Computed values

When N at the O position in monoclinic LiCuCO3 [P2_1/c] (Wyckoff site 4e at 0.14, -0.0, 0.32, growth conditions giving the lowest defect formation energy) is calculated with r2SCAN with HSE06 band edges (remark: further charges may be stable), the formation energy for E_F in the middle of the band gap is 1.78 eV.